First-principles data

crystal & symmetry & system & method & energy per unit area to pull the two half-crystals rigidly apart by 2.2 Å [J/m^2] & unrelaxed cleavage energy at full separation [J/m^2] \\
\hline
Cu & Fm-3m & cleavage fracture on a (111) plane decorated with Zr_Cu substitutional defects, 4.52 Zr atoms/nm² (1 per 4 primitive surface cells), charge-neutral supercell, cleaved between atomic layers 2.06 Å apart & r²SCAN & 2.581 & 2.830 \\